Calculated properties

compound & space group & case & functional & remark & result \\
\hline
Pca2_1 Hf0.5Zr0.5O2 (111) slab in vacuum (8 cation layers) & - & polarization along the c axis, alternating Hf/Zr layers, OH⁻ added to the positive side and H⁺ to the negative side, 1 of each per 45 Å² surface cell & r2SCAN+rVV10 & not checked against measurements & average Bader charge on the cations of cation plane 1, counting from the surface with positive polarization charge 2.65 e; average Bader charge on the cations of cation plane 2, counting from the surface with positive polarization charge 2.67 e; average Bader charge on the cations of cation plane 3, counting from the surface with positive polarization charge 2.67 e; average Bader charge on the cations of cation plane 4, counting from the surface with positive polarization charge 2.67 e; average Bader charge on the cations of cation plane 5, counting from the surface with positive polarization charge 2.67 e; average Bader charge on the cations of cation plane 6, counting from the surface with positive polarization charge 2.67 e \\
cubic scandium(III) oxide & Ia-3 & O vacancy (V_O), charge 0, atom: Sc with 5 O at 2.07 to 2.15 Å, 2.2 Å from the defect & PBEsol ΔSCF on r2SCAN geometries & such values missed their lab check, which had only other elements & scandium 2p core-electron binding energy minus its value at the same site in the defect-free lattice -1.15 eV; Sc 2p core-level shift with respect to the site-averaged pristine bulk value -1.17 eV \\
W (110), bare & - & reaction OctSH → C8H17S* + H* (by S-H scission; OctSH = 1-octanethiol), A = 1.48 nm², P = 10 Pa & transition-state theory on optB88-vdW//r2SCAN+rVV10 & r2SCAN+rVV10 missed its lab check on sticking probabilities; crowded by its periodic images & Arrhenius activation energy of the reaction from the adsorbed state at 250 °C 0.24 eV; log10[k(250 °C)/s⁻¹] for the adsorbed precursor state reacting 10.3; decadic logarithm of the reverse reaction rate constant, k in s⁻¹, at 250 °C -3.8; log10 of the reactive uptake coefficient at 250 °C 0.0 \\
tantalum heminitride (Ta2N) & P-3m1 & S randomly substituted for N, 9% of N sites, equivalent to 3.0 per 100 total lattice sites & GGA-PBEsol & - & D_calc 15.5 g/cc; (V − V_perfect)/V_perfect at equal number of lattice sites (uncertainty ≥ 0.5 pp) 2.2 % \\
wurtzite AlN alloyed with Zn and Si at 16.7% and 16.7% of the cation sites, respectively & - & (0001) film, biaxial strain ε = -2%, one Al32Zn8Si8N48 quasirandom cell, no domain walls & r2SCAN+rVV10 & - & frozen-ion piezoelectric stress coefficient e33 -0.64 C/m2; internal-strain term of e33 1.53 C/m2; unrelaxed-ion elastic constant C33 535 GPa \\
Cd2Sr & Imma & crystal structure from r²SCAN, cell edges a, b, c in order of increasing length & LAK + Boltzmann transport with a constant mean free path & not checked against measurements & three-axis average of the transverse orbital MR at a field-mean free path product of 100 T nm 3.1 %; three-axis average of the transverse orbital MR at a field-mean free path product of 1000 T nm 69 %; longitudinal orbital MR (three-axis average, field × mean free path = 100 T nm) 1.7 %; longitudinal orbital MR (three-axis average, field × mean free path = 1000 T nm) 26 % \\
Pca2₁ HfO2 & - & (101) growth plane, -1% biaxial strain & DFT-LDA & not checked against measurements & lattice constant a 5.182 angstrom; b-axis lattice parameter 4.928 angstrom; unit-cell parameter c 4.992 angstrom \\
O-vacancy defect in an a-In-Zn-O film composition of In:Zn = 2:1 (atomic) & - & mean over 5 sites with 4 In around the O site, Fermi level at the conduction band minimum, against ½O2 & HSE06 hybrid DFT & a learned potential made the glass; not checked against measurements & formation energy in charge state +2 1.91 eV \\
Cu2O(100) surface bearing 5.6 bridging OH groups per nm², representing the native oxide of copper & - & bis(cyclopentadienyl)ruthenium adsorbed, slab cell with a surface area of 1.43 nm² & r2SCAN+rVV10 & not checked against measurements & energy change on adsorption of the intact molecule (negative if bound) -0.90 eV \\
oxygen vacancy containing a single hydrogen atom, amorphous InGaZnO4, 270 K/ps cooling & - & averaged across sites, E_F at the CBM, relative to half the O2 and half the H2 energies & HSE06 (relaxed in HSE06) & a learned potential made the glass; not checked against measurements; some of its traps are shallow in r2SCAN, and may ionise in a larger cell & formation energy in charge state -1 4.25 eV \\
Si3N4/Si(001) & - & Si atom (bonded to 1 N at 1.87 Å and 3 Si at 2.35 to 2.43 Å; 1.9 Å from the defect's centre; 2.3 Å into the Si from the interface) at an N dangling bond (backed by two Si) (charge +1; 0.7 Å into the Si from the interface) in a stack & PBEsol ΔSCF on HSE06 geometries & atoms' shifts narrowly missed their lab check; one small model of the interface; the frozen core made Si's shifts 12% too large in test molecules & defect-induced shift in the Si 2p binding energy of the same atom 1.32 eV; initial-state Si 2p binding energy shift relative to the same atom in the defect-free structure 1.37 eV; Si 2p chemical shift due to final-state effects, relative to the same atom in the defect-free system -0.05 eV \\
cyclo[C(CH2CH3)(SiH3)CHCHCHCH]* → cyclo[C(CH2CH3)(SiH2)CHCHCHCH]* + H* on the Si-terminated (111) surface of CoSi2 & - & - & rev-vdW-DF2 & this method missed its lab check & activation energy (E_a) relative to the adsorbed reactant state 0.38 eV; E_a,app (from the gas-phase reactant) -0.21 eV \\
amorphous Si3N4 surface bearing 4.3 fluorine atoms and 4.3 NH groups per square nanometer & - & etch step (*N)2SiF2 + HF(g) + NH3(g) → (*N)SiF3 + *NH + NH3(g) (HF breaking the Si-N back bond, with NH3 as the proton's relay; once the site has reacted with 1 HF), attack on the 1.72 Å bond of the Si with pre-reaction bonds to F (1.58, 1.58 Å) and N (1.72, 1.74 Å), in a cell of 1.16 nm² & rev-vdW-DF2//r2SCAN+rVV10 & not checked against measurements; a better way to the gas may need less; its edge-sharing tetrahedra may be unusually reactive; one patch of a glass that a learned potential made; one site of one small amorphous model; the surface is metastable, as it has a lower form & desorption energy E_des of the volatile product 0.42 eV \\
one Y atom on free-standing monolayer 1H-TaS2 with one Ta vacancy & - & - & rev-vdW-DF2 & not checked against measurements; a trap on the path costs more to leave; leaving the opening costs more & through-sheet diffusion barrier from where the atom lands 0.08 eV \\
wurtzite Al0.75Sc0.25N with Y on 16.7% of the cation sites & - & (0001) film at 0% biaxial strain, one quasi-random Al28Sc12Y8N48 cell, uniform polarization reversal through the layered hexagonal structure & r2SCAN+rVV10 & - & transition-state volume per cation 22.66 Å^3; c/a ratio at the saddle point 1.390; calculated band gap (at the transition state) 1.7 eV \\
Rh interstitial in a-Ru50Ti50 & - & initial guess: largest voids, structure relaxed, mean across sites & r2SCAN meta-GGA & a learned potential made the glass & QTAIM charge of Rh at the saddle point of the hop with the smallest migration barrier -1.20 e; Bader volume of Rh at the transition state of the easiest hop 20.3 Å^3; magnetic moment of Rh at the saddle point of the lowest-barrier hop 0.0 Bohr magnetons; nearest-neighbour distance of Rh at the saddle point of the lowest-barrier hop 2.33 angstrom \\